First-principles data

DFT-r2SCAN predicts that Y<sub>2</sub>Pd<sub>5</sub>Au<sub>5</sub> in C2/m has a CIELAB lightness L* of 77, a CIE 1976 a* coordinate of 1, a colour coordinate b* of 1 and a C* of 2.

DFT-r2SCAN gives KFeAlH<sub>6</sub> in P312 a bulk modulus B of 48 GPa.

r2SCAN+rVV10 gives EuZrI<sub>6</sub> in C2/c a local magnetic moment on Eu of 6.82 μB and a local magnetic moment on Zr of 0.10 μB.

r2SCAN+rVV10 gives OsSe<sub>2</sub>Br<sub>12</sub> in C2/m an electron band mass of 9.50 m0.

r2SCAN+rVV10 shifted to the HSE06 gap gives Cs2Y2PaSe6 in C2/m a refractive index at 589 nm normal to the ab plane of 2.15, a refractive index n along [010] at λ = 589 nm of 2.42 and a real part of the refractive index for E ∥ a at 589 nm of 2.43.

DFT-r2SCAN predicts that Pd<sub>15</sub>Cu<sub>4</sub>In in P4/mmm has a mean Bader effective charge Q<sub>B</sub> of Pd of -0.14 e, a mean Bader effective charge Q<sub>B</sub> of Cu of 0.31 e and a mean Bader effective charge Q<sub>B</sub> of In of 0.87 e.

DFT-r2SCAN gives ScHfZr<sub>2</sub>P<sub>4</sub> in P2/m an atomic volume of 18.4 A^3/atom.

r2SCAN+rVV10 predicts that CrTiSe<sub>4</sub> in P2/m has a plasma energy of 2.86 eV, a root mean square (RMS) electron velocity on the Fermi surface of 4.25 ×10⁵ m/s, a product of electrical resistivity ρ and carrier mean free path λ of 28.0 ×10⁻¹⁶ Ω m², a lowest Drude plasma frequency of 2.23 eV, a largest principal value of ω<sub>p</sub> of 3.50 eV and a resistivity–mean free path product along the best axis of 19.1 ×10⁻¹⁶ Ω m².

DFT-r2SCAN gives LuZn3As3 in P63/mmc an electron DOS effective mass of 2.8 m0, a conduction-band effective DOS at 300 K of 1.2e+20 cm^-3, an energy distance from the lowest conduction band to the next of 0.00 eV, a hole effective mass of 0.38 m0, a hole density-of-states effective mass of 0.64 m0 and an effective density of states at the valence band edge at 300 K of 1.3e+19 cm^-3.

DFT-r2SCAN gives CuTiSnS<sub>4</sub> in Imma an average Bader volume of Cu of 14.4 Å³, an average Bader volume of Ti of 9.4 Å³, an average Bader volume of Sn of 15.5 Å³ and an average Bader volume of S of 24.4 Å³.

DFT-r2SCAN gives Fe5Pt in Cmmm an E<sub>form</sub> of -0.16 eV/atom.

r2SCAN+rVV10 shifted to the HSE06 gap predicts that C15H20O3 in P-1 has a refractive index n (λ → ∞) of 1.70, a high-frequency relative permittivity of 2.88, a refractive index at 589 nm of 1.72, a static electronic birefringence of 0.163, a double refraction for 589 nm light of 0.184 and an Abbe number of 35.